1. Ag2CuO4 (P21/c): r2SCANh largest atomic moment 0.18 μB, magnetisation 0.13 T
2. Cu3Sn2Si3P6 (I-43m): r2SCAN+rVV10 energy of formation -0.15 eV/atom